Calculated properties

Within MACE-MPA-0 (machine-learned potential), the TaV2Ge6(001) surface (C222, orthorhombic) (19.8 Å thick film) is found to have a surface energy of 1.13 J/m2.

Within TPSS, YScTa2Ir4SbP3 (Pm, monoclinic) (remark: doubtful: it includes the strain energy of another functional's geometry) is found to have an energy of formation of -0.64 eV/atom.

NbCoGe (P63mc, hexagonal) was studied in DFT-r2SCAN, where its volume equals 14.5 Å³/atom.

Within MACE-MPA-0 (machine-learned potential), a substitutional Ag impurity at the Rh site (Ag_Rh) (site 4 of 5) in Rh10GeAs4 (C2/m, monoclinic) (sublattice concentration 1/30) is found to have a substitution energy of 1.33 eV.